First-principles data

We ran PET-OMAD-S (machine-learned potential) on TiVGe4 (F222, orthorhombic) and found that its enthalpy of formation is -0.38 eV per atom.
When Cs3MoF6 (Fm-3m) (at 15 GPa) is calculated with HSE06@PBE, the magnetic moment is 0.30 μB per atom.